Calculated properties

trigonal PtSSe (space group P3m1, no. 156) was studied in rVV10, where its density of states N(E) averaged over approximately EF ± 0.4 eV equals 0.146 states/eV per atom. tetragonal VWRu (space group P4/nmm, no. 129) was studied in DFT-PBEsol, where its density of states N(E) averaged over approximately EF ± 0.2 eV equals 0.714 states/eV per atom. cubic CaYPt2(110) (space group Fm-3m, no. 225) (thickness t = 12.1 Å) was studied in r2SCAN+SOC, where its workfunction equals 3.08 eV. La2Zn2SiGe (space group C2221) was studied in hybrid DFT (HSE06), where its atomic volume equals 22.8 Å^3/atom.